[HSE06 ΔSCF on r²SCAN+rVV10 geometries] pristine β-Si3N4(0001), surface N atom (bonded to H and 2 Si; 0.3 Å below the adsorbate-free surface's top heavy atom) beside reacted SiMe2(NMe2)2 (split into C6H17N2Si (on N and Si) and H (on N)), coverage 0.67 per nm² (remark: its lab check passed, but had no case like this; the surface is metastable, as it has a lower form; other products may be lower): E_B(N 1s) (adsorbate-free surface E_vac = 0, calibrated to one experimental line) = 403.61 eV, N 1s core-level shift with respect to the substrate line = 0.95 eV
[PBEsol at r²SCAN's lattice] zincblende SiGe [F-43m], P_Ge-F_i pair, an ordered alloy, charge 0, C3v symmetry: defect bond length d_F-Si from a single-k-point calculation in the 64-site supercell = 1.806 Å, mean P–Si distance over 3 neighbors of the defect P atom in a 64-site cell with one k-point = 2.347 Å
[rev-vdW-DF2] decomposition of the HBr adsorbate to Br and H adatoms on mixed Hf/N-terminated HfN(100) (remark: this method missed its lab check; probably too high; no saddle, as the path falls straight to the products; a reactant or product has no intact minimum): apparent activation energy along the proposed path, relative to the reactant in the gas phase = -0.52 eV
[r²SCAN+rVV10] hydroxylated α-Al2O3(1-102), with 4.1 terminal OH and 4.1 bridging OH per nm², etch step *Al + *OH + HF(g) + NH3(g) → *Al-F + H2O(g) + NH3(g) (HF turning OH into H2O, with NH3 as the proton's relay), 1.22 nm² cell: change in zero-point energy on co-adsorption of the two molecules before they react = 0.23 eV, ΔZPE of reaction (isolated reactants to isolated products) = 0.02 eV
[r²SCAN+rVV10] a-LaAlO3, one He atom, at one cell's lowest site, centred 2.5 Å from the nearest atom of the undisturbed glass, closest contact He to O 2.53 Å, at rest (remark: a learned potential made the glass): QTAIM charge of He = -0.03 e, maximum atomic displacement of the glass = 0.10 Å, glass strain energy = 0.02 eV
[harmonic transition-state theory on r²SCAN+rVV10//rev-vdW-DF2] the reaction CHCHCHCHCCH* → CHCHCCHCCH* + H* on Ir(100) (remark: the same calculation in rev-vdW-DF2 missed its lab check on barriers): base-10 logarithm of the forward reaction rate constant in s⁻¹ at 200 °C = 8.1, base-10 logarithm of the forward reaction rate constant in s⁻¹ at 300 °C = 9.0, base-10 logarithm of the forward reaction rate constant in s⁻¹ at 400 °C = 9.7, log10 of the backward rate constant in site⁻¹ s⁻¹ at 300 °C and unit coverages = 5.6
[HSE06 ΔSCF on r²SCAN geometries] a-Ga-Zn-O (cation ratio Ga:Zn = 5:1), O atom (neighbours Ga at 1.83 Å (which has 4 O), Ga at 1.96 Å (5 O), Ga at 1.97 Å (5 O)), defect-free, quenched sample 7 (remark: not checked against measurements; a learned potential made the glass): core-electron binding energy shift ΔCEBE of O 1s from the O mean in the defect-free film = -0.46 eV
[PBEsol] Ar-doped Σ9 (221)[1-10] symmetric tilt grain boundary in bcc Mo, one solute atom per 0.89 nm² (remark: only its sign in r2SCAN was checked against measurements): Δ(2γ_int) per solute atom in the Rice-Wang model, solute at its most stable site on either fracture surface (negative = embrittling) = -5.62 eV
[PBE0-D3(BJ) on r²SCAN+rVV10 geometries] a-GeS2, reaction S-S + CH3OH → S-OCH3 + H-S of one molecule with one S-S bond, at one 2.06 Å bond picked for a low transition state, with the attacked S bonded to 1 S and 1 Ge, and the leaving S to 1 S and 1 Ge at an angle of 93° to the bond (remark: barely checked against measurements; a learned potential made the glass; other bonds change too; probably about 0.2 eV too low, to judge by coupled cluster on molecules; the highest of 2 saddles; a higher saddle may lie on the way): transition-state energy relative to the gas-phase molecule and pristine glass = 2.28 eV, energy barrier relative to the most stable pre-reaction complex at the bond = 2.46 eV
[HSE06 on r²SCAN geometries] a-InGaZnO4 at a low density of 5.53 g/cm³, Zn atom (bonded to 4 O; 3.77 Å from the defect) at interstitial H (charge +1; as a hydroxyl; nearest metals Ga at 2.3 Å, Zn at 2.4 Å, Zn at 2.5 Å, Zn at 2.5 Å and Ga at 2.9 Å) (remark: such values missed their lab check; a learned potential made the glass; the sign means little, as η is near 1): C_Q (e²qQ/h) of ⁶⁷Zn = -29.6 MHz
[r²SCAN-D4//ωB97X-D3(BJ)] electron-attachment-induced cleavage of vapor-phase TeH(NiPr2) into neutral Te(NiPr2) and the atomic hydrogen anion (remark: not checked against measurements): thermochemical reaction threshold ΔE(0 K) = 1.63 eV
[HSE06 on r²SCAN geometries] amorphous InGaZnO_x (In/Ga/Zn molar ratio 1/3/6), O atom (bonded to 2 Ga and 1 Zn; 3.15 Å from the defect) at an O vacancy holding two H (charge +2; as one H on metal and a hydroxyl; the missing O was bonded to 2 Ga and 1 Zn; nearest metals Ga at 1.8 Å, Ga at 1.9 Å, Zn at 2.6 Å, Zn at 3.2 Å and Ga at 3.4 Å) (remark: such values missed their lab check; a learned potential made the glass): NQCC C_Q for ¹⁷O = 4.38 MHz
[r²SCAN with HSE06 band edges] luzonite Ga3AlAs4 [P-43m], point defect P_i, an ordered alloy (remark: a lower state may be missing): highest thermodynamically stable charge state = 1 e, lowest stable charge state = -1 e
[TASK on r²SCAN geometries] GaAlAs2 (space group P-4m2) in which Be replaces 6.25% of the Ga atoms (6.8×10²⁰ cm⁻³), ordered alloy, periodic array of neutral dopants, at the undoped r2SCAN lattice, no spin-orbit coupling (remark: not checked against measurements): energy of the lowest split conduction-band-edge level in the doped crystal relative to the undoped edge = 0.040 eV, spectral weight (split conduction band edge, lowest level) = 50 %, doping-induced energy shift of the second level from the bottom of the split CB edge manifold = 0.108 eV, spectral weight carried by the second-lowest level arising from the conduction-band-edge splitting = 38 %
[LDA on r²SCAN+rVV10 geometries] a free-standing (101) film of 6 cation layers cut from tetragonal (P42/nmc) ZrO2, indexed on a 3.6 × 3.6 × 5.2 Å cell, with 2 H2O taken up on each face, doped with 1 La for Zr and 1 interstitial H per 45 Å² cell, dopants in the outermost cation layer (remark: not checked against measurements; includes a lasting rearrangement of the host): E_sol vs. La2O3 (hexagonal, consumed), H2O (consumed) and ZrO2 (monoclinic, released) = -2.111 eV per La
[PBEsol] polar o-phase of ZrO2 (Pca2₁), (011) film at -3% biaxial strain, uniform polarization reversal with the polar and spacer layers swapping roles (remark: not checked against measurements): ferroelectric switching barrier = 26.5 meV per formula unit, c-axis spontaneous polarization, half the polarization change on switching = 59.6 μC/cm²